Calculated properties

Calculations on a (100) slab of tetragonal ScPt2Zn in I-4m2 (d_slab = 5.7 Å) with DFT-PBEsol yield a surface energy per unit area of 1.93 J/m^2.